First-principles data

Compound & Space group & Case & Functional & Remark & Adsorption energy per O atom relative to ½ O$_2$ (negative = bound, no ZPE) [eV] \\
\hline
Ir & Fm-3m & free-standing 0.68 nm thick (110) film, 5 atomic layers, with 9.5 O atoms/nm² adsorbed in an ordered layer on the top face & r2SCAN & not checked against measurements; for the clean film: magnetic here, unlike the bulk, perhaps spuriously & -1.89 \\